Calculated properties

amorphous In-Ga oxide (In:Ga = 1:5), Ga atom (neighbours O at 1.87, 1.87 and 1.91 Å; H at 1.62 Å; nearest metal Ga at 2.98 Å; 1.62 Å from the defect) at an O vacancy holding one H (charge -1; as H on metal; the missing O was bonded to 3 Ga; nearest metals Ga at 1.8 Å, Ga at 1.8 Å, Ga at 2.6 Å, Ga at 3.4 Å and Ga at 3.5 Å); HSE06 on r2SCAN geometries (remark: such values missed their lab check; a learned potential made the glass; metals trap two of the electrons, and in HSE06 such forms are almost never as stable as charge +1; includes a lasting rearrangement of the glass); gallium-71 quadrupolar coupling C_Q 9.5 MHz; quadrupole asymmetry parameter η 0.80